First-principles data

amorphous Al79P21 oxide | r2SCAN with HSE06's shift (remark: a learned potential made the glass) | theoretical E<sub>Tauc</sub>: 6.172 eV | refractive index n at λ = 633 nm: 1.601
hafnium lanthanum oxide glass (Hf<sub>0.94</sub>La<sub>0.06</sub>O<sub>1.97</sub>) | r2SCAN with HSE06's shift (remark: a learned potential made the glass) | theoretical E<sub>Tauc</sub>: 5.408 eV | refractive index n at λ = 633 nm: 2.081